[DFT (r2SCAN)] orthorhombic PbNbSe3 [No. 28]: largest site-resolved magnetic moment = 0.49 Bohr magnetons, μ_0M_s = 0.00 T, magnitude of the spin polarisation P at the Fermi energy = 0.0 %, energy gain of the FM state over the most stable alternative spin configuration = -3 meV per magnetic atom